Crystal	Space group	Functional	Result
Ca2Ge7O16	No. 117	r2SCAN	E_f(V_O) at the surface 2.18 eV
Rh3Zr7	No. 186	r2SCAN	theoretical density 7.54 g/cm3; energy above the convex hull of competing phases 0 meV per atom; cohesive energy (E_coh) 6.15 eV atom⁻¹; density of states at the Fermi level 0.95 per eV per atom